| Formula | Method | Shortest bond from adsorbate Mo to surface Mo [Å] | Shortest bond from adsorbate F to surface Mo [Å] | Shortest bond from adsorbate O to surface Mo [Å] | Longest Mo-F bond length within the adsorbate [Å] | Mo-O bond length within the adsorbate [Å] |
|---|---|---|---|---|---|---|
| MoOF$_{4}$/Mo(110) adsorption system | rev-vdW-DF2 | 2.60 | 2.11 | 2.05 | 2.10 | 2.13 |